Compound & Case & Theory & Remark & Transition-state energy relative to the adsorbed state [eV] & Apparent barrier referenced to separated reactants [eV] & Reverse activation barrier measured from the adsorbed final state [eV] \\
\hline
α-cristobalite SiO₂(101) with 4.9 single Si-OH groups per nm² & reaction O-MoCl4* + N2H4 → O-MoCl3(NHNH2)* + HCl (co-reactant's ligand exchange; following O-H* + MoCl5 → O-MoCl4* + HCl; the grafted Mo is bonded to one O of the surface), 1.63 nm² surface cell & HSE06-D3(BJ)//r²SCAN+rVV10 & r2SCAN+rVV10 missed its lab check on barriers; a lower path may exist & 1.45 & -0.22 & 0.64 \\